Calculated properties

When Sr2Rh3Ge5 (Ibam, #72) is calculated with r²SCAN, the real permittivity ε′ at 633 nm is -0.80 and the imaginary part of the relative permittivity at 633 nm is 16.
When AuAsOS (P21) is calculated with r2SCAN shifted to the HSE06 gap, the refractive index in the long-wavelength limit is 2.36, the electronic part of the relative permittivity (εel) is 5.55, the real part of the complex refractive index at 589 nm is 2.52, the Δn(λ → ∞) is 0.181, the birefringence Δn at 589 nm is 0.225 and the constringence is 9.9.
When La2Pt3CuP4 (P-4m2, #115) is calculated with r²SCAN, the CIE 1976 lightness is 70, the a* coordinate in CIELAB color space is 1, the CIE b* is -5 and the chroma in the CIE L*a*b* colour space is 5.
When La2ZnGe6 (Cmce) is calculated with r²SCAN, the germanium 4s occupation number per atom is 1.4, the occupied Ge 4s band centre relative to EF is -8.72 eV, the germanium 4p occupation number per atom is 2.7 and the occupied Ge 4p band centre relative to EF is -3.23 eV.
We ran r²SCAN on Sn3(AsO4)F3 (R3) and found that its shear modulus is 11.7 GPa, its Young modulus is 28.0 GPa, its Poisson's ratio (μ) is 0.19, its crystallographic density Dx is 4.53 g/cm³, its inverse volume compressibility is 14.7 GPa and its elastic anisotropy (universal index) is 1.1.
When half-Heusler ErAuSn (F-43m, #216) is calculated with r²SCAN, the valence-band separation Ev1 − Ev2 is 0.00 eV.
When Mn5V2O8(OH)4 (C2/m, #12) is calculated with r2SCAN+U, the average partial charge on manganese by Bader partitioning is 1.59 e, the average partial charge on vanadium by Bader partitioning is 2.27 e, the average partial charge on oxygen by Bader partitioning is -1.24 e and the average partial charge on hydrogen by Bader partitioning is 0.60 e.
When KC4O2F2 (P2/c, #13) is calculated with r²SCAN, the CBM effective mass is 1.60 m_e.